HSE06 run on monoclinic HfO2 in P21/c, Ta-Lu pair (TaHf–LuHf), charge +1, spin 1/2, about C1 symmetry, nucleus: O with 1 Ta at 1.91 Å, 1 Hf at 2.19 Å and 1 Lu at 2.20 Å, 2.85 Å from the atom with the most spin finished: ¹⁷O hyperfine coupling (A_xx + A_yy + A_zz)/3 = -5.52 MHz, ¹⁷O anisotropic HFCC A_aniso (A∥ = A_iso + 2A_aniso) = -4.58 MHz, oxygen-17 quadrupole coupling constant (QCC) = 1.02 MHz, quadrupolar asymmetry parameter η_Q = 0.65, Voronoi atomic spin population ρ = 0.025 electrons, N_s↑ − N_s↓ in the atom's PAW sphere = 0.001 electrons